{"formula": "Mg3WPd12", "sg": "P4/mmm, No. 123", "xc": "r²SCAN", "cell length a [angstrom]": 3.912, "unit-cell edge length c [angstrom]": 15.84, "theoretical density [g/cm3]": 10.51, "mean nearest-neighbour distance [angstrom]": 2.742, "shortest center-to-vertex distance in the W coordination polyhedron [angstrom]": 2.712, "maximum distance from W to its first-shell neighbors [angstrom]": 2.766}
{"formula": "KCaSbBr2Cl4", "sg": "C2, No. 5", "xc": "PBEsol", "remark": "doubtful", "orientationally averaged effective hole mass (harmonic average) [mₑ]": 2.601}
{"formula": "Mg2MnIBr5", "sg": "Cm, No. 8", "case": "FM spin arrangement", "xc": "r2SCAN+rVV10", "highest spin magnetic moment among all atomic sites [μB]": 4.594}
{"formula": "Sc2Ti2O7", "sg": "Fd-3m, No. 227", "case": "under an applied pressure of 16 GPa", "xc": "DD-r2SCANH", "calculated VBM–CBM gap [eV]": 4.18}
{"formula": "Bi2CN2O2", "sg": "P-3m1", "case": "+1.2% biaxial strain in the (10-10) plane", "xc": "BEEF-vdW", "average volume per atom [Å³ per atom]": 16.4}
{"formula": "Pd6MnNiS8", "sg": "P2/m, No. 10", "case": "+1% strain along the [100] axis, no transverse cell relaxation", "xc": "r²SCAN", "mean nearest-neighbour distance [angstrom]": 2.312, "shortest center-to-vertex distance in the Ni coordination polyhedron [angstrom]": 2.211, "maximum distance from Ni to its first-shell neighbors [angstrom]": 2.211}
{"formula": "MnNiGa2", "sg": "P4/mmm, No. 123", "xc": "PBEsol", "c12 [GPa]": 86.47, "c13 [GPa]": 142.2, "c33 [GPa]": 188.3, "c44 [GPa]": 102.5, "highest spin magnetic moment among all atomic sites [μB]": 2.230, "MAE per atom (> 0 for easy axis) [meV per atom]": 0.107}
{"formula": "MnBiAsO5", "sg": "P-1, No. 2", "xc": "LDA", "magnetization M [Bohr magnetons per atom]": 0.00}
{"formula": "NbWMoTe6", "sg": "P3m1, No. 156", "xc": "HSE06", "remark": "doubtful: it includes the strain energy of another functional's geometry", "formation enthalpy [eV atom⁻¹]": -0.32}
{"formula": "Ru2Ni4CoCu", "sg": "C222, No. 21", "case": "fixed Ru2Ir4CoCu cell", "xc": "PBEsol", "mean nearest-neighbour distance [angstrom]": 2.611, "⟨d⟩ from the Ni site to its 12 NNs [angstrom]": 2.648}
{"formula": "CuAuBi2Te6", "sg": "Cm, No. 8", "xc": "HSE06", "calculated VBM–CBM gap [eV]": 0.63}
{"formula": "PdNi3", "sg": "C2/m", "case": "no spin", "xc": "PBEsol", "remark": "doubtful: the average over energy may be far from the value at the Fermi level itself, and can even change the other way", "mean density of states in a window of roughly ±0.2 eV centred on E_F [states/eV per atom]": 2.934}
{"formula": "Sn2PtS3Se3", "sg": "P3m1, No. 156", "case": "biaxial ε_∥ = -1.6%, (0001) plane", "xc": "HSE06+D3", "lattice strain perpendicular to the (0001) planes [%]": 1.718}
{"formula": "ordered Sc0.625Ga0.375N", "sg": "C222, No. 21", "xc": "r²SCAN", "remark": "doubtful", "electron band mass [mₑ]": 0.42}
{"formula": "TiCo4Ge3", "sg": "I4/mmm, No. 139", "xc": "PET-OMat-S (machine-learned potential)", "polycrystalline shear modulus in the Voigt-Reuss-Hill approximation [GPa]": 38.88, "VRH Young's modulus [GPa]": 107.8, "c11 [GPa]": 225.8, "c12 [GPa]": 101.3, "c13 [GPa]": 144.9, "c33 [GPa]": 186.3}
{"formula": "AgCrTe2", "sg": "Cm", "xc": "r²SCAN", "remark": "not the ground state", "highest spin magnetic moment among all atomic sites [μB]": 3.248}